amorphous InGaZnO4, metal with a share of the trapped electrons at an O vacancy (charge 0) by r²SCAN (remark: such values missed their lab check, which had only other elements; a learned potential made the glass; some sites may ionize in a larger cell; some sites include a lasting rearrangement of the glass) → 8-site mean of the magnitude of C_Q = eQV_zz/h for In-115 bound to 5 O 205 MHz